formula  symmetry  method  energy relative to the composition-weighted average of Ba<sub>3</sub>SiO<sub>5</sub> and Ba<sub>3</sub>SiS<sub>5</sub> in their P-43m forms [meV atom⁻¹]
Ba<sub>3</sub>SiS<sub>4</sub>O  R3m  r2SCAN+D3(BJ)  -33.66